Calculated properties

Within DFT-r2SCAN, triclinic Zr15MoO32 (012) (P1, no. 1) is found to have a specific surface energy of 1.37 J m⁻².

Within DFT-r2SCAN, tetragonal Ca2PtN2 (110) (I4/mmm, no. 139) is found to have a specific surface energy of 0.70 J m⁻².

Within DFT-r2SCAN, tetragonal Ta4WGeB2 (105) (I4/mcm, no. 140) is found to have a specific surface energy of 3.15 J m⁻².

Within DFT-r2SCAN, orthorhombic Cs2CdTe2 (110) (Ibam, no. 72) is found to have a specific surface energy of 0.15 J m⁻².